Simulation summary

DFT-r2SCAN gives Ba2Pd6AsP (R-3m) (remark: metallic, and in good metals electrons carry most of the heat) a B/G of 3.42, a longitudinal acoustic velocity of 4.08 km s⁻¹, a transverse wave speed c_T of 1.87 km s⁻¹, an average elastic wave velocity v_m of 2.11 km s⁻¹, a characteristic Debye temperature Θ of 227 K and a κ_L,min of 0.57 W/(m K).

DFT-r2SCAN gives orthorhombic PtSrAs2 (Cmcm, No. 63) a real permittivity ε′ at 633 nm of -2.1 and an ε_2 at 633 nm of 11.

DFT-r2SCAN predicts that tetragonal GaCu2Ca5 (I4/mcm, No. 140) has a 11 component of the elastic stiffness tensor in Voigt notation of 53.1 GPa, a 12 component of the elastic stiffness tensor in Voigt notation of 27.7 GPa, a 13 component of the elastic stiffness tensor in Voigt notation of 24.3 GPa, a 33 component of the elastic stiffness tensor in Voigt notation of 47.9 GPa, a 44 component of the elastic stiffness tensor in Voigt notation of 17.4 GPa and a 66 component of the elastic stiffness tensor in Voigt notation of 23.8 GPa.

DFT-r2SCAN gives tetragonal Pd2MnSc (P4/mmm, No. 123) an average partial charge on scandium by Bader partitioning of 1.62 e, an average partial charge on manganese by Bader partitioning of 0.64 e and an average partial charge on palladium by Bader partitioning of -1.13 e.

DFT-r2SCAN gives monoclinic AuPd6Fe3 (P2_1/m, No. 11) a magnetisation μ_0M of 0.95 T and a spin polarisation at the Fermi level of -51 %.

DFT-r2SCAN gives rhombohedral Mg9La2Sr (R-3m, No. 166) an average partial charge on strontium by Bader partitioning of 1.28 e, an average partial charge on lanthanum by Bader partitioning of 0.82 e and an average partial charge on magnesium by Bader partitioning of -0.32 e.

DFT-r2SCAN predicts that rhombohedral CuLiF2 (R-3m, No. 166) has a m_e* of 1.60 m_e.

r2SCAN+rVV10 gives tetragonal La2CaSe4 (I-42d, No. 122) a minimum Ca–Se interatomic distance of 2.99 angstrom and a minimum La–Se interatomic distance of 3.01 angstrom.

DFT-r2SCAN predicts that orthorhombic NiSmGe3 (Cmmm, No. 65) (remark: metallic, and in good metals electrons carry most of the heat) has an electronic thermal conductivity LσT at 300 K (Wiedemann–Franz) of 25 W/(m K), a B/G of 1.46, a longitudinal acoustic velocity of 5.10 km s⁻¹, a transverse wave speed c_T of 3.05 km s⁻¹, an average elastic wave velocity v_m of 3.38 km s⁻¹, a characteristic Debye temperature Θ of 382 K and a κ_L,min of 0.90 W/(m K).

DFT-r2SCAN predicts that Y2CoNi3As4 (P-4m2) has a number of electrons in occupied 4d states per Y atom of 2.2, a band center ε_4d − E_F of occupied Y states of -3.26 eV, a number of electrons in occupied 3d states per Co atom of 7.8, a band center ε_3d − E_F of occupied Co states of -2.27 eV, a number of electrons in occupied 3d states per Ni atom of 8.9 and a band center ε_3d − E_F of occupied Ni states of -2.48 eV.

r2SCAN+rVV10 predicts that monoclinic Ag2K2TeSe4 (C2/m, No. 12) has a wavelength of the reflectance dip of 410 nm and a reflectivity at the dip wavelength of 37 %.

DFT-r2SCAN predicts that orthorhombic Ga5Zn3Y2 (Ibam, No. 72) has a color coordinate L* of 82, a CIE a* of -2, a colour coordinate b* of 1 and a chroma in the CIE L*a*b* colour space of 2.